First-principles data

- orthorhombic MnO3Tm [Pnma]: r²SCAN+U effective hole mass parallel to b 1.7 mₑ, hole mass along the a-axis 2.6 mₑ, effective hole mass along the crystallographic c axis 4.8 mₑ
- orthorhombic NiSi3Y3 [Imm2]: r2SCAN Y-4d N(E_F) per eV per Y atom 0.73, Ni-3d N(E_F) per eV per Ni atom 0.46, Si-3p N(E_F) per eV per Si atom 0.22
- orthorhombic BaSrZn10 [Pmmm]: r2SCAN absorption cross section per unit volume of a small sphere in water from 400 to 700 nm 11 μm²/μm³, absorption cross section per unit volume of a small sphere in water from 700 to 1350 nm 4.8 μm²/μm³
- trigonal Ni2RhSb6 [P-31m]: r2SCAN average Bader volume per Ni atom 13.8 Å^3, average Bader volume per Rh atom 20.2 Å^3, average Bader volume per Sb atom 24.3 Å^3
- orthorhombic O12P4Ti [Pbcn]: r2SCAN avg. Bader charge (Ti) 2.47 e, avg. Bader charge (P) 3.88 e, avg. Bader charge (O) -1.50 e
- HfTi2Nb2 [P21/m]: r2SCAN worst-axis resistivity scaling figure of merit ρ_0 × λ 24.6 ×10⁻¹⁶ Ω m²
- Li2ZrGeSe4 [P2/m]: r2SCAN NN Zr–Se separation 2.68 Å, NN Ge–Se separation 2.75 Å, NN Li–Se separation 2.77 Å
- wolframite-type FeNbO4: r²SCAN+U largest sphere-integrated spin magnetic moment 3.99 μ_B
- monoclinic HgInS [C2/m]: r²SCAN+rVV10 NN In–S separation 2.52 Å, nearest-neighbour spacing d(Hg–Hg) 3.20 Å
- orthorhombic Ca7O2Sn3 [Cmmm]: r2SCAN atomic volume 23.5 A^3/atom
- Sr2ScAlTe5 [Cmc21]: r²SCAN+rVV10 avg. Bader charge (Sr) 1.50 e, avg. Bader charge (Sc) 1.71 e, avg. Bader charge (Al) 1.99 e, avg. Bader charge (Te) -1.34 e
- orthorhombic NiRh2Te2 [Ibam]: r2SCAN atomic volume 17.4 A^3/atom
- orthorhombic IrRhSr2 [Amm2]: r2SCAN CIE L* 71, a* value 1, b* 1, C* (CIELAB color) 1
- monoclinic AgCl12Mn5 [C2/m]: r²SCAN+U+rVV10 shifted to the HSE06 gap refractive index extrapolated to infinite wavelength 2.24, ε_∞ 5.04, index of refraction n for 589 nm light 1.97, zero-frequency electronic birefringence Δn(0) 0.594, refractive-index anisotropy at 589 nm 0.120, photon energy at which the direct absorption coefficient reaches 1 μm⁻¹ 1.01 eV
- orthorhombic Cu3Ga2Pt3 [Pmmm]: r2SCAN Fermi-level density of states g(E_F) in the presence of SOC 0.23 per eV per atom
- cubic AuNi4Zr [F-43m]: r2SCAN formation energy -0.43 eV atom⁻¹
- tetragonal Al3Ga4Sr2Zn [P-4m2]: r2SCAN CIE L* 80, a* value -1, b* -3, C* (CIELAB color) 3
- monoclinic Ce2N4NpU [P2/m]: r2SCAN formation energy -1.64 eV atom⁻¹
- hexagonal Hg2IKO2 [P6222]: r²SCAN+rVV10 number of 3p electrons per potassium atom in filled states 6.0, centre of gravity of the occupied K 3p states with respect to the top of the valence band -11.74 eV, number of 5d electrons per mercury atom in filled states 9.7, centre of gravity of the occupied Hg 5d states with respect to the top of the valence band -5.77 eV, number of 2p electrons per oxygen atom in filled states 5.1, centre of gravity of the occupied O 2p states with respect to the top of the valence band -2.38 eV
- tetragonal AlCaY2 [P4/mmm]: r2SCAN Ca-3d N(E_F) per eV per Ca atom 0.52, Y-4d N(E_F) per eV per Y atom 0.83, Al-3p N(E_F) per eV per Al atom 0.21
- hexagonal NSbTi2 [P63/mmc]: r2SCAN ε_2^inter(0.5 eV) 26, ε_2^inter(0.75 eV) 39, ε_2^inter(1 eV) 52, ε_2^inter(1.25 eV) 35, ε_2^inter(1.5 eV) 26, ε_2^inter(2 eV) 18
- tetragonal Ga2PtRu [P4/mmm]: r2SCAN 450 nm reflectance 44 %, 550 nm reflectance 47 %, 633 nm reflectance 51 %, 650 nm reflectance 51 %
- monoclinic Ba2PaPrS6 [P21/c]: r²SCAN+rVV10 shifted to the HSE06 gap refractive index extrapolated to infinite wavelength 2.37, ε_∞ 5.59, index of refraction n for 589 nm light 2.52, zero-frequency electronic birefringence Δn(0) 0.018, refractive-index anisotropy at 589 nm 0.023, ν_d 10
- hexagonal Fe2Ga3Ti3 [P-62m]: r2SCAN C11 216 GPa, C12 88.8 GPa, C13 71.4 GPa, C33 172 GPa, C44 86.7 GPa